formula & space group & system & method & remark & result \\
\hline
tetragonal Al$_4$CN$_2$O & No. 121 & - & PBEsol & - & lowest ω$_{opt}$(Γ) (< 0 if imaginary) 298.7 cm-1; one-third of the trace of the high-frequency dielectric tensor 5.116; zero-frequency electronic refractive index (directional average) 2.262; birefringence (n$_e$ − n$_o$) -0.015 \\
orthorhombic Ti$_2$IrCu$_5$ & No. 21 & - & PBEsol & - & bulk modulus K 183 GPa \\
tetragonal ordered Mg$_{0.25}$Cd$_{0.5}$Hg$_{0.25}$S & No. 121 & - & PBEsol & - & bulk modulus K 60 GPa \\
orthorhombic ordered Cd$_{0.25}$Mg$_{0.75}$Se$_{0.25}$Te$_{0.75}$ & No. 38 & - & mBEEF & - & computed bandgap 2.06 eV \\
tetragonal ordered Mg$_3$Al$_{0.5}$In$_{0.5}$ & No. 123 & - & LAK & - & volume 21.5 Å³/atom \\
K2BaMo2O8 & R-3m & - & optB86b-vdW & doubtful: it includes the strain energy of another functional's geometry & formation energy per atom -2.52 eV per atom \\
chalcopyrite-type CuPN$_2$ & - & +2.25% [110] uniaxial strain & r²SCAN50 & - & computed bandgap 6.58 eV \\
ilmenite-type ZnSnO3 & R-3 & +1.2% uniaxial strain along [0001] & PET-MAD-S 1.6 (machine-learned potential) & - & volume 11.5 Å³/atom \\